1. LiMn3Fe2S6 [C2]: DFT (r2SCAN) largest atomic magnetic moment 4.08 μB, spontaneous magnetization 0.29 T, abs((N_↑ − N_↓)/(N_↑ + N_↓)) at E_F 100 %, energetic preference for ferromagnetism over the lowest-lying alternative ordering -285 meV per magnetic atom
2. Sr8Cu4Mn3O20 [P4/mmm]: r2SCAN+rVV10 (remark: the magnetic order is undecided) largest atomic magnetic moment 2.61 μB, spontaneous magnetization 0.35 T, abs((N_↑ − N_↓)/(N_↑ + N_↓)) at E_F 13 %, energetic preference for ferromagnetism over the lowest-lying alternative ordering 8 meV per magnetic atom
3. LiNiIrO4 [Imma]: r2SCAN+U largest atomic magnetic moment 1.56 μB, spontaneous magnetization 0.00 T
4. YCrFeSi2 [P4/nmm]: DFT (r2SCAN) largest atomic magnetic moment 2.86 μB, spontaneous magnetization 0.00 T, abs((N_↑ − N_↓)/(N_↑ + N_↓)) at E_F 0.0 %, energetic preference for ferromagnetism over the lowest-lying alternative ordering -151 meV per magnetic atom
5. EuRe2O8 [P-3m1]: r2SCAN+rVV10 largest atomic magnetic moment 6.54 μB, spontaneous magnetization 0.47 T, energetic preference for ferromagnetism over the lowest-lying alternative ordering 1 meV per magnetic atom
6. Th6Mn23 [Fm-3m]: DFT (r2SCAN) largest atomic magnetic moment 3.82 μB, spontaneous magnetization 0.65 T, abs((N_↑ − N_↓)/(N_↑ + N_↓)) at E_F 2 %, energetic preference for ferromagnetism over the lowest-lying alternative ordering -238 meV per magnetic atom
7. GdOI [Pmmn]: r2SCAN+rVV10 largest atomic magnetic moment 6.85 μB, spontaneous magnetization 0.00 T, energetic preference for ferromagnetism over the lowest-lying alternative ordering -5 meV per magnetic atom
8. vanadium tetraphosphide [C2/c]: DFT (r2SCAN) largest atomic magnetic moment 1.62 μB, spontaneous magnetization 0.00 T, energetic preference for ferromagnetism over the lowest-lying alternative ordering -145 meV per magnetic atom
9. MnCoP [P-62m]: DFT-PBE largest atomic magnetic moment 2.66 μB, spontaneous magnetization 1.04 T, abs((N_↑ − N_↓)/(N_↑ + N_↓)) at E_F 37 %, energetic preference for ferromagnetism over the lowest-lying alternative ordering 90 meV per magnetic atom; vs experiment: MnCoP (Pnma): saturation moment per atom = 1 μB (approximate)
10. MgTi2O4 [Fd-3m]: DFT (r2SCAN) (remark: the magnetic order is undecided) largest atomic magnetic moment 0.65 μB, spontaneous magnetization 0.29 T, abs((N_↑ − N_↓)/(N_↑ + N_↓)) at E_F 83 %, energetic preference for ferromagnetism over the lowest-lying alternative ordering 2 meV per magnetic atom
11. Cr2PSe3Br3 [Cc]: DFT-PBE largest atomic magnetic moment 2.84 μB, spontaneous magnetization 0.30 T, energetic preference for ferromagnetism over the lowest-lying alternative ordering 20 meV per magnetic atom
12. SrCaFeF6 [Imm2]: DFT (r2SCAN) largest atomic magnetic moment 3.59 μB, spontaneous magnetization 0.00 T, energetic preference for ferromagnetism over the lowest-lying alternative ordering -1 meV per magnetic atom
13. LiMn2BO6 [Fdd2]: r2SCAN+U largest atomic magnetic moment 2.50 μB, spontaneous magnetization 0.00 T, energetic preference for ferromagnetism over the lowest-lying alternative ordering -4 meV per magnetic atom
14. GdLuN2 [R-3m]: DFT-PBE largest atomic magnetic moment 6.84 μB, spontaneous magnetization 1.41 T, abs((N_↑ − N_↓)/(N_↑ + N_↓)) at E_F 92 %, energetic preference for ferromagnetism over the lowest-lying alternative ordering 1 meV per magnetic atom
15. Mn4SiO6 [I-4]: r2SCAN+U largest atomic magnetic moment 4.06 μB, spontaneous magnetization 0.00 T, energetic preference for ferromagnetism over the lowest-lying alternative ordering -101 meV per magnetic atom
16. LiCrSe2 [R-3m]: DFT-PBE largest atomic magnetic moment 2.80 μB, spontaneous magnetization 0.00 T, energetic preference for ferromagnetism over the lowest-lying alternative ordering -5 meV per magnetic atom
17. NaCl-type gadolinium monosulfide: DFT-PBE largest atomic magnetic moment 6.84 μB, spontaneous magnetization 0.00 T, abs((N_↑ − N_↓)/(N_↑ + N_↓)) at E_F 0.0 %, energetic preference for ferromagnetism over the lowest-lying alternative ordering -35 meV per magnetic atom
18. MnOs [Pm-3m]: DFT (r2SCAN) largest atomic magnetic moment 3.26 μB, spontaneous magnetization 1.31 T, abs((N_↑ − N_↓)/(N_↑ + N_↓)) at E_F 81 %, energetic preference for ferromagnetism over the lowest-lying alternative ordering 74 meV per magnetic atom
19. KOs2O6 [P-31m]: DFT (r2SCAN) largest atomic magnetic moment 0.81 μB, spontaneous magnetization 0.05 T, abs((N_↑ − N_↓)/(N_↑ + N_↓)) at E_F 21 %, energetic preference for ferromagnetism over the lowest-lying alternative ordering -86 meV per magnetic atom
20. Li2Mn(OH)6 [P31c]: r2SCAN+rVV10 (remark: the magnetic order is undecided) largest atomic magnetic moment 2.55 μB, spontaneous magnetization 0.00 T, energetic preference for ferromagnetism over the lowest-lying alternative ordering 0.0 meV per magnetic atom
21. Ni3Zn [Pm-3m]: DFT-PBE largest atomic magnetic moment 0.45 μB, spontaneous magnetization 0.32 T, abs((N_↑ − N_↓)/(N_↑ + N_↓)) at E_F 49 %, energetic preference for ferromagnetism over the lowest-lying alternative ordering 21 meV per magnetic atom
22. LiNiCrO4 [Imma]: r2SCAN+U largest atomic magnetic moment 1.64 μB, spontaneous magnetization 0.52 T, abs((N_↑ − N_↓)/(N_↑ + N_↓)) at E_F 100 %, energetic preference for ferromagnetism over the lowest-lying alternative ordering 6 meV per magnetic atom
23. Ni2MnTeO6 [R3]: r2SCAN+U largest atomic magnetic moment 4.15 μB, spontaneous magnetization 0.54 T, energetic preference for ferromagnetism over the lowest-lying alternative ordering -14 meV per magnetic atom
24. Ru2ReGa [Fm-3m]: DFT (r2SCAN) largest atomic magnetic moment 1.24 μB, spontaneous magnetization 0.00 T, energetic preference for ferromagnetism over the lowest-lying alternative ordering -90 meV per magnetic atom
25. U5Ge4 [P6_3/mcm]: DFT (r2SCAN) largest atomic magnetic moment 2.70 μB, spontaneous magnetization 0.84 T, abs((N_↑ − N_↓)/(N_↑ + N_↓)) at E_F 76 %, energetic preference for ferromagnetism over the lowest-lying alternative ordering 28 meV per magnetic atom
26. V5O4F2 [P-3m1]: r2SCAN+U+rVV10 (remark: the magnetic order is undecided) largest atomic magnetic moment 2.19 μB, spontaneous magnetization 0.00 T
27. LiPd2F5 [I41/amd]: DFT (r2SCAN) largest atomic magnetic moment 1.39 μB, spontaneous magnetization 0.00 T, energetic preference for ferromagnetism over the lowest-lying alternative ordering -26 meV per magnetic atom
28. CoFeF6 [P2_1/c]: r2SCAN+U largest atomic magnetic moment 4.08 μB, spontaneous magnetization 0.00 T, energetic preference for ferromagnetism over the lowest-lying alternative ordering -143 meV per magnetic atom
29. W4FeSi2B [I4/mcm]: DFT (r2SCAN) largest atomic magnetic moment 2.38 μB, spontaneous magnetization 0.26 T, abs((N_↑ − N_↓)/(N_↑ + N_↓)) at E_F 8 %, energetic preference for ferromagnetism over the lowest-lying alternative ordering 2 meV per magnetic atom
30. TiPdSn [P6_3/mmc]: DFT (r2SCAN) largest atomic magnetic moment 0.97 μB, spontaneous magnetization 0.00 T, abs((N_↑ − N_↓)/(N_↑ + N_↓)) at E_F 0.0 %
31. MoPO4 [Cmcm]: DFT (r2SCAN) largest atomic magnetic moment 1.64 μB, spontaneous magnetization 0.00 T, energetic preference for ferromagnetism over the lowest-lying alternative ordering -85 meV per magnetic atom
32. Ra3Fe4CrO12 [C2]: PBE+U largest atomic magnetic moment 3.54 μB, spontaneous magnetization 0.00 T, energetic preference for ferromagnetism over the lowest-lying alternative ordering -378 meV per magnetic atom